diffusion of N along the Σ9 (221)[1-10] symmetric tilt grain boundary of fcc Ir was studied in RPBE (remark: the same calculation in r2SCAN missed its lab check), where its N interstitial migration barrier along [1-10] equals 0.61 eV and its N interstitial migration barrier along [11-4] equals 1.68 eV.